| compound | space group | system | method | result |
|---|---|---|---|---|
| Ge2Te3 | P-31m | - | r2SCAN+rVV10 | bulk modulus 32 GPa |
| CeGeNNi2 | Cmcm | - | r2SCAN | shear modulus 81 GPa; Young's modulus 210 GPa |
| GeMn4P | Pnma | - | r2SCAN | energy of formation -0.38 eV per atom |
| SrGaAlS4 | Fddd | - | r2SCAN | net moment 0.00 μB per atom |
| Ba2Cu6As3 (barium copper arsenide) | P-62m | - | r2SCAN | energy of formation -0.49 eV per atom |
| Sc2Ti2O7 (scandium titanium oxide) | C2/m | vanadium replacing Ti | the study of a defect (r2SCAN, against HSE06's band edges) | defect's formation energy in mid-gap, under the growth that favours it -0.44 eV; defect's formation energy in mid-gap on its cheapest site, under the growth that favours it -0.44 eV |
| intermetallic LaPt(111) slab | Cmcm | - | r2SCAN+rVV10 | work function 3.03 eV |
| CsAgSe4 (cesium silver selenide) | P212121 | (001) facet | r2SCAN+rVV10 | ionization potential 4.18 eV |
| B2O6SrZr | R-3 | - | an optimally tuned hybrid (PBE-based) | tuned share of exact exchange at short range 32.0 %; spread of the Wannier function that it's tuned on 0.98 Å² |
| In2TiO5 (indium titanium oxide) | Pnma | - | HSE06 | calculated least direct gap 3.71 eV |
| AuCu16Hg8S8Si7Te24(001) slab | P1 | - | r2SCAN+rVV10 | surface energy 0.51 J/m² |
| intermetallic SrMg5Al2 | Immm | - | r2SCAN | mean energy of a set of vacancies 0.96 eV |
| Zr2Te (zirconium telluride) | P63/mmc | - | r2SCAN | shear modulus 55 GPa; Young's modulus 138 GPa |
| K2ZnSnTe4 (potassium zinc tin telluride) | I-42m | - | HSE06 | calculated band gap 1.35 eV |
| Fe6Ga | C2/m | - | r2SCAN | energy of formation -0.07 eV per atom |
| Sc4Pd3Cu | P4/mmm | - | r2SCAN | energy of formation -0.75 eV per atom |